Calculated properties

At the LDA (VWN) level, Sn2TiTe6 (space group C2/m) shows a density of states within about 0.2 eV of the Fermi energy of 0.697 states/eV per atom.
At the GGA-PBEsol level, Rh3 Ti2 Y1 (space group P4/mmm) (at the lattice parameters of YHf2Rh3) (remark: without LO-TO splitting) shows an ω_max(Γ) of 247 cm-1.
According to SOGGA, ordered SrSn2Te0.5S2.5 (space group C2) (remark: doubtful: it includes the strain energy of another functional's geometry) has a ΔEf of -0.9 eV/atom.
At the MS2 level, LaZnGe (space group P6/mmm) shows a ΔEf of -0.5 eV/atom.
At the r²SCAN+D3(BJ) level, Nb3 Pt1 Ta1 (space group Cmmm) shows a V/N of 17 Å³/atom.
According to r²SCAN, Al1 Ga4 N4 P1 (space group Cm) has a ΔEf of -0.7 eV/atom.
At the PET-OMat-S (machine-learned potential) level, N6 Ta3 Ti1 V2 (space group R32) shows a K0 of 327 GPa.
According to r²SCAN, Mg5 O6 Zn1 (space group R32) ((0001)-plane biaxial strain: +1%) has an a of 6.079 Å, a unit-cell edge length c of 12.54 Å, a density of 3.511 g/cm³, an average distance from each atom to its closest neighbor of 2.024 Å, a minimum first-shell distance around Mg of 2.020 Å and a longest Mg bond length in the first coordination shell of 2.090 Å.
At the MACE-MPA-0 (machine-learned potential) level, Sc2Zn3Ge (space group R-3m) shows a second-order elastic constant C44 of 55.94 GPa, a Poisson's ratio from the Hill-averaged bulk and shear moduli of 0.261, a longitudinal sound velocity vl (polycrystalline) of 5.170 km s⁻¹, a transverse elastic wave velocity in the polycrystal of 2.939 km s⁻¹ and a θD from the mean sound velocity of 379.3 K.
At the MS2 level, ScCu4Cd (space group F-43m) shows a density of states within about 0.2 eV of the Fermi energy of 0.488 states/eV per atom.
According to PET-OMat-S (machine-learned potential), Ba2 Co1 Ga1 (space group R3m) (uniaxial strain ε = -0.5% along [11-20]) (remark: without LO-TO splitting) has an ω_max(Γ) of 180 cm-1.
At the DFT-LDA level, cesium dichlorobromide (space group R-3m) shows an electron band mass of 0.73 m₀.
According to r²SCAN, Mo2 W5 (space group R-3m) (at the lattice parameters of Ta2W5) has a density of states within about 0.2 eV of the Fermi energy of 0.442 states/eV per atom.
According to r²SCAN, ordered NaSn0.5Ge0.5Cl3 (space group R3) (uniaxial strain ε = -1.5% along [1-100]) has a static dielectric constant of 5.
According to HSE, Cs1 Na1 S2 Zn1 (space group C2/c) has a calculated lowest direct bandgap of 3.529 eV and a hole effective mass mh* harmonically averaged over directions of 0.877 m₀.
At the r²SCAN level, zirconium silicon selenide (space group P4/nmm) shows a polycrystalline shear modulus in the Voigt-Reuss-Hill approximation of 61.98 GPa, a Hill-averaged Young's modulus of 145.5 GPa, a second-order elastic constant C11 of 242.8 GPa, a second-order elastic constant C12 of 55.39 GPa, a second-order elastic constant C13 of 52.96 GPa and a second-order elastic constant C33 of 52.92 GPa.